Computed values

With hybrid DFT (HSE06), we obtain for LaCoSeO6 (11-20) (P312, trigonal) (O termination above O and O, from the bulk band edges) an E_vac − E_VBM of 7.5 eV. With r2SCAN+U, we obtain for the (001) surface of orthorhombic CrVO4 (Cmcm) (ending in half a plane of Cr over O) a specific surface energy of 1.1 J m⁻².